{"compound": "FeMnS3", "space_group": "No. 11", "method": "PET-OMat-S (machine-learned potential)", "cell volume per atom [Å^3/atom]": 15.4}
{"compound": "BaCaZnP2", "space_group": "Cmc21", "method": "SG4", "cell volume per atom [Å^3/atom]": 23.9}
{"compound": "Sc5Al3", "space_group": "No. 140", "method": "PBEsol", "cell volume per atom [Å^3/atom]": 20.7}
{"compound": "Hf6NO", "space_group": "No. 147", "method": "PET-MAD-S 1.6 (machine-learned potential)", "cell volume per atom [Å^3/atom]": 17.1}
{"compound": "Rh4Au2Ni5", "space_group": "No. 2", "method": "HSE06", "remark": "doubtful: the cell isn't fully relaxed", "cell volume per atom [Å^3/atom]": 13.7}
{"compound": "FeIr3", "space_group": "No. 221", "system": "-0.8% uniaxial deformation along [001]", "method": "r2SCAN", "cell volume per atom [Å^3/atom]": 13.8}
{"compound": "Zr3Co2Cu", "space_group": "No. 123", "system": "under biaxial strain of -0.5% in the (001) plane", "method": "MACE-MPA-0 (machine-learned potential)", "cell volume per atom [Å^3/atom]": 16.6}
{"compound": "Y2ScInN4", "space_group": "Pmm2", "method": "HSE06", "cell volume per atom [Å^3/atom]": 13.2}